Computed values

- Ga2Al2SbAs3 [P3m1]: GFN1-xTB (tight binding) (remark: without LO-TO splitting) top optical phonon 376 cm-1
- Ti₃Ta₅ [P4/mmm, No. 123]: MACE-MPA-0 (machine-learned potential) (remark: doubtful: it relaxed to a cell whose proportions differ from the given one's by over 8%) energy of formation 0.08 eV/atom
- p-chloranil (C₆Cl₄O₂), +1.5% (001) biaxial strain: r2SCAN+rVV10 hole mass (harmonic mean over directions) 2.643 m_e
- BaSrCdLaTe₄ [Imma, No. 74], Imma atomic arrangement with 100% mixed pairs: r2SCAN+SOC density of states within about 0.4 eV of the Fermi level 0.575 states/eV per atom
- SrCd2As2 [P-3m1], +0.8% uniaxial strain along [0001]: r2SCAN meta-GGA calculated smallest direct gap 0.638 eV
- BaHSeI [P6₃mc, No. 186], same cell size and shape as BaHSI: r2SCAN meta-GGA shear modulus (Hill average) 4.31 GPa, Young's modulus (Hill average) 12.10 GPa, elastic constant C11 27.57 GPa, elastic constant C12 25.14 GPa, elastic constant C13 16.21 GPa
- Ti₂CoCu [P4/mmm, No. 123]: MACE-MPA-0 (machine-learned potential) shear modulus (Hill average) 21.08 GPa, Young's modulus (Hill average) 60.06 GPa, elastic constant C11 147.8 GPa, elastic constant C12 125.4 GPa, elastic constant C13 126.3 GPa, elastic constant C33 140.5 GPa
- K2NiF4-type Ca₂SiO₄: DFT-LDA hole mass (harmonic mean over directions) 1.095 m_e
- Ti3ZrBi2P2 [P-3m1], P3m1 order with 4% unlike pairs: r2SCAN meta-GGA (remark: doubtful: a label or description may not fit the structure that was computed) lattice constant a 3.724 Å, lattice constant c 26.11 Å
- ZrSn₂Se₆ [P-31c, No. 163], same cell size and shape as ZrSn₂S₆: rev-vdW-DF2 density of states within about 0.4 eV of the Fermi level 0.341 states/eV per atom
- SrNbF₆ [Fm-3m, No. 225]: GGA-PBEsol (remark: without LO-TO splitting) top optical phonon 623 cm-1
- Sr₃HfFe₂O₉ [P4/mmm, No. 123]: GGA-PBEsol volume 11.9 Å³/atom